S substituting for Fe in LiLa2FeO6 (R-3) (1 in 4) was studied in DFT-r2SCAN (remark: not the ground state), where its substitution energy E_sub equals 0.77 eV.